r²SCAN with spin–orbit coupling run on CaAl₁₂O₁₉ in P6₃mc, hexagonal finished: valence spin splitting = 0.00 meV, conduction spin splitting = 0.00 meV
DFT (r2SCAN) run on Zr₂PdH₂ in I4/mmm, tetragonal finished: colour CIELAB (L*) = 70, colour CIELAB (a*) = 8, colour CIELAB (b*) = 9, colour CIELAB (C*) = 12
DFT (r2SCAN) run on Ca5LaMg6 in Immm finished: mean interband ε2 from 800 to 2500 nm = 26
DFT (r2SCAN) run on La₄CoPt in C2/c, monoclinic finished: mean Bader charge (La) = 1.02 e, mean Bader charge (Co) = -1.85 e, mean Bader charge (Pt) = -2.25 e